Q: What does r2SCAN+rVV10 give for Pt2B in #164?
A: The maximum plasma frequency over all directions is 7.26 eV and the range of the plasma energy ħω_p over all directions (highest minus lowest) is 0.41 eV.

Q: What does r2SCAN+rVV10 give for NiPtTe2 in #160?
A: The maximum plasma frequency over all directions is 5.35 eV and the mean in-plane plasma energy ħω_p is 5.35 eV.

Task: estimate the r2SCAN+rVV10 result for Zr2CTe2 in #166.
Answer: maximum plasma frequency over all directions 4.32 eV and range of the plasma energy ħω_p over all directions (highest minus lowest) 3.05 eV

Q: What does r2SCAN+rVV10 give for BaHg5Te in P4/nmm?
A: The maximum plasma frequency over all directions is 2.47 eV and the range of the plasma energy ħω_p over all directions (highest minus lowest) is 0.04 eV.

Task: estimate the r2SCAN+rVV10 result for LaCuSb2 in #63.
Answer: maximum plasma frequency over all directions 5.43 eV and intermediate-to-minimum plasma frequency ratio 5.5

Task: estimate the r2SCAN+rVV10 result for Y7Ru2N4 in #139.
Answer: maximum plasma frequency over all directions 4.19 eV and range of the plasma energy ħω_p over all directions (highest minus lowest) 3.28 eV

Task: estimate the r2SCAN+rVV10 result for Re2Al in #139.
Answer: maximum plasma frequency over all directions 5.12 eV and range of the plasma energy ħω_p over all directions (highest minus lowest) 0.71 eV

Task: estimate the r2SCAN+rVV10 result for Nb7B4C4 in #71.
Answer: maximum plasma frequency over all directions 4.52 eV and range of the plasma energy ħω_p over all directions (highest minus lowest) 2.73 eV

Task: estimate the r2SCAN+rVV10 result for 4Hb-TaS2 in #194.
Answer: maximum plasma frequency over all directions 4.26 eV and range of the plasma energy ħω_p over all directions (highest minus lowest) 3.28 eV

Task: estimate the r2SCAN+rVV10 result for YZn3 in #62.
Answer: maximum plasma frequency over all directions 4.26 eV and range of the plasma energy ħω_p over all directions (highest minus lowest) 1.03 eV

Q: What does r2SCAN+rVV10 give for PdGaO2 in #166?
A: The maximum plasma frequency over all directions is 4.72 eV and the range of the plasma energy ħω_p over all directions (highest minus lowest) is 3.63 eV.

Task: estimate the r2SCAN+rVV10 result for Lu2IrSi3 in #191.
Answer: maximum plasma frequency over all directions 4.77 eV and range of the plasma energy ħω_p over all directions (highest minus lowest) 1.62 eV

Task: estimate the r2SCAN+rVV10 result for Ti3C2O2 in R-3m.
Answer: maximum plasma frequency over all directions 2.57 eV and range of the plasma energy ħω_p over all directions (highest minus lowest) 1.99 eV

Q: What does r2SCAN+rVV10 give for Zr2SiPS2 in #115?
A: The maximum plasma frequency over all directions is 4.98 eV and the range of the plasma energy ħω_p over all directions (highest minus lowest) is 3.20 eV.

Task: estimate the r2SCAN+rVV10 result for BaAuSi in #194.
Answer: maximum plasma frequency over all directions 5.56 eV and range of the plasma energy ħω_p over all directions (highest minus lowest) 3.92 eV

Q: What does r2SCAN+rVV10 give for CoTe2 in P-3m1?
A: The maximum plasma frequency over all directions is 5.13 eV and the mean in-plane plasma energy ħω_p is 5.13 eV.